DFT results

## wurtzite SiGe [P63mc], (11-20) surface, 3.9 Å film, hydrogen-capped
PBEsol results
centre-to-centre vertical distance between the film's highest and lowest atoms other than hydrogen: 1.918 Å
smallest separation between two non-hydrogen atoms: 2.383 Å